Computed values

## Lu4B2O9 (P2_1/c, monoclinic)
PBEsol, at the excited state's structure results
Ce³⁺ 5d level depth below the CBM: 0.85 eV